DFT results

Crystal, Symmetry, System, Functional, Remark, Result, lab value
In2O2BrI, P4mm, -, B3LYP, -, calculated E_g 1.02 eV, -
As2K2S6Sn, P-3, uniaxially strained by +1.5% along [11-20], DFT-PBEsol, -, ΔE vs. the undeformed cell 0.873 meV per atom; longitudinal stress in uniaxial tension (+) or compression (−) 0.811 GPa, -
Ge3Si2Sn, C222, +2% isotropic strain within the (001) plane, GLLB-SC, -, calculated E_g 0.50 eV, -
C5Ta3W2, I4/mmm, +0.8% isotropic strain within the (001) plane, DFT-PBE, -, density of states within about 0.2 eV of the Fermi energy 0.371 states/eV per atom; ΔE vs. the undeformed cell 3.527 meV per atom; average in-plane stress (tensile positive) 6.380 GPa, -
K2H2OS, Pm, -, DFT-PBEsol, -, cell volume per atom 19.1 A^3/atom, -
Al6Co2Ni, P-3m1, constrained to the Co2NiSi6 lattice, vdW-DF-cx, -, density of states within about 0.2 eV of the Fermi energy 0.522 states/eV per atom, -
rock-salt hafnium carbide, -, -, AM05, without LO-TO splitting, highest optical phonon frequency at Γ 454 1/cm, -
AlGa4InN6, R3, -, DFT-PBEsol, -, calculated smallest valence-to-conduction band gap at the same k-point 1.691 eV, -
Ga2In2SeTe3, Fmm2, -1.5% isotropic strain within the (100) plane, DFT-r2SCAN, -, unit-cell edge length a 7.100 Å; unit-cell parameter b 11.58 Å; c-axis lattice parameter 11.46 Å; D_calc 5.859 g/cm³; average distance from each atom to its closest neighbor 2.866 Å; minimum first-shell coordination distance d_min of In 2.617 Å, -
HfGeZrTiO8, I-4, +1.6% biaxial strain in the (001) plane, DFT-PBEsol, -, calculated smallest valence-to-conduction band gap at the same k-point 3.280 eV, -
NbSi2Zr, Pmc2_1, -, DFT-PBEsol, -, E_f -0.82 eV per atom, -
aluminum oxide (Al2O3), R3m, "under biaxial strain of +1.5% in the (0001) plane, other dimensions fixed", SevenNet-l3i5 (machine-learned potential), -, lowest zone-center optical phonon frequency (negative if imaginary) 206.3 1/cm, -
O10SbTa3, P4mm, -, PET-OMat-S (machine-learned potential), -, cell volume per atom 19.1 A^3/atom, -
ordered Cd0.5Hg0.5Te, P3m1, uniaxially strained by -2% along [11-20], Stillinger-Weber (force field), without LO-TO splitting, highest optical phonon frequency at Γ 199 1/cm, -
Ba2ZrTiO6, Fm-3m, -, optB88-vdW, doubtful: it includes the strain energy of another functional's geometry, E_f -3.73 eV per atom, -
Co6NiRu, Pm, -, DFT-PBEsol, -, spin polarization near E_F -36.97 %; maximum local spin moment 1.660 μ_B, -
orthorhombic cobalt diantimonide, -, uniaxially strained by -1% along [010], DFT-PBEsol, -, distance from Co to its farthest first-shell neighbor 2.521 Å; average transverse strain 0.199 %, -
PbZnS2, R-3m, at 4 GPa, LAK, -, calculated E_g 0.77 eV, -
hafnium disulfide (HfS2), -, two-dimensional (2D) nanosheet, DFT-PBEsol, -, ionization potential (IP) 6.23 eV, -
AuBi4, Ccce, -, DFT-PBEsol, -, cell volume per atom 29.1 A^3/atom, -
B4CrMo, P6/mmm, -, SevenNet-l3i5 (machine-learned potential), -, cell volume per atom 8.2 A^3/atom, -
Ag8KY, C2/m, -4.5% isotropic strain within the (001) plane, DFT-PBE, doubtful, ΔE vs. the undeformed cell 8.938 meV per atom, -
CuPt-ordered InP0.5As0.5, -, +1% axial strain along [0001] at fixed cross-section, PET-MAD-S 1.6+D3(BJ) (machine-learned potential), without LO-TO splitting, highest optical phonon frequency at Γ 299 1/cm, -
2H-tungsten diselenide, -, -, rev-vdW-DF2, -, unit-cell edge length a 3.302 Å; c-axis lattice parameter 13.11 Å; D_calc 9.171 g/cm³; average distance from each atom to its closest neighbor 2.544 Å; minimum first-shell coordination distance d_min of Se 2.544 Å; distance from Se to its farthest first-shell neighbor 2.544 Å, "a = 3.28 Å, density 9.35 g/cm³ (2H)"